DFT results

According to r2SCAN, DyCoC2 (Amm2) has an ε2 at 0.5 eV excluding the intraband (Drude) term of 7.7, an ε2 at 0.75 eV excluding the intraband (Drude) term of 24, an ε2 at 1 eV excluding the intraband (Drude) term of 17, an ε2 at 1.25 eV excluding the intraband (Drude) term of 16, an ε2 at 1.5 eV excluding the intraband (Drude) term of 13 and an ε2 at 2 eV excluding the intraband (Drude) term of 11.
According to r2SCAN, Ho₄Ni₁₃C₄ (Cmmm) has a ρλ figure of merit along the worst transport axis of 29.9 ×10⁻¹⁶ Ω m².
At the r2SCAN+rVV10 level, RbLiYCl5 (C2/c) shows a ΔEf of -2.46 eV atom⁻¹.
According to r2SCAN, Ta₄Sb (I4/m) has a reflectance trough wavelength of 640 nm and a dip reflectance of 51 %.
At the r2SCAN+rVV10 level, Ba₂SiTe₂Se₂ (P2₁/m) shows a ΔEf of -1.53 eV atom⁻¹.
According to r2SCAN, CePuMn2As2O2 (P4mm) has a ΔEf of -2.05 eV atom⁻¹.
According to HSE06, CsCdFe2Cl8 (P-1) has a highest Fe on-site moment magnitude within atom-centered spheres of 3.92 μ_B and a highest Cl on-site moment magnitude within atom-centered spheres of 0.17 μ_B.
At the r2SCAN level, Sc₃RuPt₂ (P4/mmm) shows an average volume per atom of 17.1 Å³ per atom.
At the r2SCAN level, Nb₂Pd₉Ga (P4/mmm) shows a per-atom electron population of the occupied Nb(4d) states of 4.0, an occupied Nb 4d band center relative to the Fermi level of -3.71 eV, a per-atom electron population of the occupied Pd(4d) states of 9.2, an occupied Pd 4d band center relative to the Fermi level of -3.82 eV, a per-atom electron population of the occupied Ga(4s) states of 1.3 and an occupied Ga 4s band center relative to the Fermi level of -6.87 eV.
According to HSE06, Ce₂NdY₃N₆ (C2/m) (remark: 4f moments left out) has a highest Ce on-site moment magnitude within atom-centered spheres of 0.80 μ_B.
According to r2SCAN, Ce₂Fe₁₂Co₅ (R3̄m) has a distance between nearest cobalt atoms of 2.30 Å, a distance between the nearest iron and cobalt atoms of 2.42 Å and a distance between the nearest cerium and iron atoms of 3.02 Å.
At the r2SCAN level, La₂Co₂Rh₃B₄ (Fmmm) shows an electronic density of states at the Fermi level N(EF) of 0.37 per eV per atom.
According to r2SCAN, Fe₂Pd₅ (C2/c) has a net magnetization of 0.96 T and a spin polarization at the Fermi level of -66 %.
At the r2SCAN+U level, Bi2CoO6 (P321) shows a ⟨V_Bader⟩(Bi) of 14.2 Å³, a ⟨V_Bader⟩(Co) of 7.0 Å³ and a ⟨V_Bader⟩(O) of 12.5 Å³.
At the r2SCAN level, Pt₂AuIn₂ (P4/mbm) shows a Fermi-level DOS projected onto Pt 5d orbitals (per eV per Pt atom) of 0.23, a Fermi-level DOS projected onto Au 5d orbitals (per eV per Au atom) of 0.086, a Fermi-level DOS projected onto In 5s orbitals (per eV per In atom) of 0.072 and a Fermi-level DOS projected onto In 5p orbitals (per eV per In atom) of 0.35.
At the r2SCAN level, Cu₂MgMnS₄ (I4̄2m) shows an unscreened intraband plasma energy of 2.02 eV, a lowest of the three principal unscreened plasma energies of 1.91 eV, an energy of the lowest-lying plasmon of 1.63 eV, an energy width of the transparent range above the plasmon of 0.00 eV, a solar absorptance of an opaque sample of 63 % and a fraction of daylight transmitted by a 10-nm-thick film of 87 %.